We ran a tunnelling model on r2SCAN (our DFT code, on VASP's structure) on B-doped a-Ti₀.₅₀Si₀.₅₀/Si contact sample 10 (dopant on Si site 1, layer 1, coordination: 1 Ti + 4 Si) and found that its log₁₀[ρ_c/(Ω cm²)] is -8.79.
When substitutional S on Si site 3, coordinated by 6 Ti and 1 Si, on the film side of the interface between Si and amorphous Ti₀.₅₀Si₀.₅₀ (wide sample 8) is calculated with a tunnelling model on r2SCAN (VASP, relaxed), the log₁₀[ρ_c/(Ω cm²)] is -9.13.
When Al-doped a-Ti₀.₆₂Si₀.₃₈/Si contact sample 1 (dopant on Si site 3, layer 2, coordination: 1 Ti + 4 Si) is calculated with a tunnelling model on r2SCAN (VASP, relaxed, force limit: 0.01), the log₁₀[ρ_c/(Ω cm²)] is -9.12.
When In-doped a-Ti₀.₅₀Si₀.₅₀/Si contact sample 11 (dopant on Si site 4, layer 3, coordination: 1 Ti + 4 Si) is calculated with a tunnelling model on r2SCAN (VASP, relaxed, spin orbit: False), the log₁₀[ρ_c/(Ω cm²)] is -8.98.
We ran a tunnelling model on HSE06 + SOC on an amorphous Ti₀.₅₀Si₀.₅₀ contact on Si (sample 3) with Sb in place of the Si atom at site 4 in the film (adjacent to 7 Ti and 3 Si) and found that its log₁₀[ρ_c/(Ω cm²)] is -9.31.
When B for Si in the film (site 7, with 4 Ti, 2 Ge and 2 Si as neighbours) at a contact of amorphous Ti0.33(Si,Ge)0.67 on Si0.5Ge0.5, sample 4 is calculated with a tunnelling model on HSE06 (our DFT code, unrelaxed), the log₁₀[ρ_c/(Ω cm²)] is -8.58.
We ran a tunnelling model on r2SCAN (VASP, relaxed) on Ga for Si in plane 2 (site 1, with 4 Si as neighbours) at a contact of amorphous Ti0.50Si0.50 on Si, sample 14 and found that its log₁₀[ρ_c/(Ω cm²)] is -8.92.
When the Ga-doped a-Ti₀.₅₀(Si,Ge)0.50 contact on Si₀.₅Ge₀.₅ (sample 11, dopant on Si site 1 in the film, next to 2 Ge + 2 Si) is calculated with a tunnelling model on r2SCAN (our DFT code, on VASP's structure), the log₁₀[ρ_c/(Ω cm²)] is -9.25.
We ran a tunnelling model on r2SCAN (VASP, relaxed) on the amorphous Ti₀.₃₃(Si,Ge)0.67 contact to Si₀.₅Ge₀.₅ with Si replaced by Sb at film site 7 (sample 4, neighbouring atoms 4 Ti, 2 Ge and 2 Si) and found that its log₁₀[ρ_c/(Ω cm²)] is -9.16.
We ran a tunnelling model on HSE06 + SOC on In for Ge in the film (site 17, with 5 Ti, 1 Ge and 3 Si as neighbours) at a contact of amorphous Ti0.50(Si,Ge)0.50 on Si0.5Ge0.5, wide sample 3 and found that its log₁₀[ρ_c/(Ω cm²)] is -8.82.
When Al for Ge in plane 5 (site 3, with 1 Ge and 3 Si as neighbours) at a contact of amorphous Ti0.50(Si,Ge)0.50 on Si0.5Ge0.5, sample 4 is calculated with a tunnelling model on HSE06 + SOC, the log₁₀[ρ_c/(Ω cm²)] is -9.37.
When As for Si in plane 4 (site 4, with 4 Si as neighbours) at a contact of amorphous Ti0.50Si0.50 on Si, sample 9 is calculated with a tunnelling model on r2SCAN (VASP, relaxed), the log₁₀[ρ_c/(Ω cm²)] is -9.50.
When the As-on-Ge defect in atomic layer 3 (site 1, next to 4 Ge atoms) of the Ge/amorphous Ti₀.₅₀Ge₀.₅₀ junction, sample 2 is calculated with a tunnelling model on r2SCAN (VASP, relaxed), the log₁₀[ρ_c/(Ω cm²)] is -9.55.
We ran a tunnelling model on HSE06 + SOC on an amorphous Ti₀.₅₀Si₀.₅₀ contact on Si (sample 14) with P in place of the Si atom at site 4 in the film (adjacent to 5 Ti and 3 Si) and found that its log₁₀[ρ_c/(Ω cm²)] is -9.09.
We ran a tunnelling model on HSE06 (VASP, unrelaxed) on the P-doped a-Ti₀.₅₀(Si,Ge)0.50/Si₀.₅Ge₀.₅ contact (wide sample 3, dopant on Si site 3 in plane 5, coordination: 1 Ge + 3 Si) and found that its log₁₀[ρ_c/(Ω cm²)] is -9.27.